| compound | symmetry | system | theory | remark | result |
|---|---|---|---|---|---|
| AgAuCu12Ga2 | No. 44 | - | DFT-PBEsol | - | N(E) within ~0.4 eV of EF 0.281 states/eV per atom; mixing energy relative to AuCu6Ga and AgCu6Ga in the P-6m2 structure -0.045 meV/atom |
| Ta8SbS15 | P3m1 | - | HSE06+D3(BJ) | - | N(E) within ~0.4 eV of EF 0.454 states/eV per atom |
| CaZn2GaSi | No. 119 | - | r2SCAN+SOC | - | N(E) within ~0.4 eV of EF 0.231 states/eV per atom |
| Zr2RuGa3 | No. 194 | neutral antisite Ru on the Zr sublattice (RuZr), supercell of 36 atoms | DFT-PBEsol | - | N(E) within ~0.4 eV of EF 0.609 states/eV per atom |
| TaNb2WS8 | No. 160 | Br substituting for S (BrS) (site 5 of 8), 1-in-24 replacement | HSEsol | - | N(E) within ~0.4 eV of EF 0.423 states/eV per atom |
| ZrTaW2C4 | No. 11 | - | HLE17 | - | N(E) within ~0.4 eV of EF 0.270 states/eV per atom |
| Pt3In4 | No. 166 | - | OFR2 | - | N(E) within ~0.4 eV of EF 0.415 states/eV per atom |
| Hf2PdNiSi4 | No. 6 | Ge substituting for Si (GeSi) (site 4 of 4), 1-in-16 replacement | vdW-DF-C09 | - | N(E) within ~0.4 eV of EF 0.479 states/eV per atom |
| Sc2MnRh5B2 | P4/mbm | V substituting for Mn, 1 in 4 | r2SCAN+rVV10 | not the ground state | N(E) within ~0.4 eV of EF 0.331 states/eV per atom; spin polarization near the Fermi level 27.47 %; net spin magnetisation per cell 13.62 μB; largest on-site spin moment 4.060 μB |
| MoN | No. 194 | Zr substituting for Mo (ZrMo) (site 1 of 2), 1-in-36 replacement | BLYP | - | N(E) within ~0.4 eV of EF 0.427 states/eV per atom |
| Y2Pd5Si2 | No. 123 | Zn substituting for Si (ZnSi), 1-in-8 replacement | N12 | - | N(E) within ~0.4 eV of EF 0.369 states/eV per atom |
| HfZr5NbN7 | R3m | neutral Hf-on-Zr antisite (site 4 of 5), 42-atom cell | DFT-HSE06 | - | N(E) within ~0.4 eV of EF 0.284 states/eV per atom |
| HfTi4C2N3 | No. 12 | neutral vacancy on the N sublattice (VN) (next to 1 Hf and 5 Ti), supercell of 30 atoms | DFT-r2SCAN | - | N(E) within ~0.4 eV of EF 0.324 states/eV per atom |
| CaGa3Al | I4mm | neutral Ca vacancy, 25-atom cell | AM05 | - | N(E) within ~0.4 eV of EF 0.294 states/eV per atom |
| TiTaAl4 | I-4m2 | - | DFT-PBEsol | - | N(E) within ~0.4 eV of EF 0.496 states/eV per atom |
| SrCaAg2 | No. 51 | neutral vacancy on the Ca sublattice (VCa), supercell of 32 atoms | BEEF-vdW | - | N(E) within ~0.4 eV of EF 0.566 states/eV per atom |